Computed values

Formula	Space group	Case	Theory	Remark	Result
rhombohedral lithium hydride	R3m, rhombohedral	-4.5% biaxial strain in the (0001) plane	rev-vdW-DF2	-	ΔE vs. the undeformed cell 12.37 meV per atom; average in-plane normal stress (+ tensile, − compressive) -5.843 GPa
hexagonal Sc2N	P6_3mc, hexagonal	+1.2% biaxial strain in the (11-20) plane	r2SCAN	-	average volume per atom 16.4 Å³ per atom
triclinic BiHgRbBr3Cl3	P1, triclinic	-	r2SCAN	-	calculated lowest direct band-gap energy E_dir 3.168 eV
tetragonal Sr2SeH2	I4/mmm, tetragonal	on the lattice of Sr2TeH2	LDA (VWN)	-	calculated band-gap energy 2.00 eV
tetragonal ordered ZnSn0.5Si0.5N2	I-4, tetragonal	-	LDA	-	frequency of the lowest Γ-point optical mode (negative values denote imaginary frequencies) 164.1 cm-1
MgHfIrAl	F-43m	-	SCAN	-	direction-averaged hole mass m_h (harmonic mean) 0.589 mₑ; median ħω of optical transitions 3.547 eV
rhombohedral Ni3IrY2	R-3m, rhombohedral	-	r2SCAN	doubtful	intraband plasma frequency ω_p (isotropic average) 3.646 eV; basal-plane Drude plasma energy ħω_p 3.643 eV; Drude plasma energy ħω_p along the c axis 3.651 eV
monoclinic sodium antimony disulfide	Pm, monoclinic	-	PET-OMat-S (machine-learned potential)	without LO-TO splitting	top zone-centre optical mode 356 cm-1
tetragonal VCu2NaSe4	P-42m, tetragonal	on the lattice of AgCu2VSe4	HISS+SOC	without LO-TO splitting	top zone-centre optical mode 381 cm-1
orthorhombic ordered KTa0.5Nb0.5O3	Imm2, orthorhombic	+1% biaxial strain in the (010) plane	HSE06	-	calculated lowest direct band-gap energy E_dir 3.583 eV
orthorhombic hafnium germanate	Cmmm, orthorhombic	-	MACE-MPA-0 (machine-learned potential)	-	shear modulus (VRH average) 104.3 GPa; modulus of elasticity (Hill average) 265.4 GPa; VRH Poisson's ratio 0.273; polycrystalline longitudinal sound velocity 6.545 km s⁻¹; polycrystalline shear wave velocity 3.659 km s⁻¹; Debye temperature from elastic constants 542.0 K
orthorhombic cesium peroxide	Cmce, orthorhombic	+0.75% uniaxial strain along [010]	r2SCAN	-	frequency of the lowest Γ-point optical mode (negative values denote imaginary frequencies) 35.71 cm-1; direction-averaged optical dielectric constant 3.027; static refractive index n(0) averaged over directions 1.740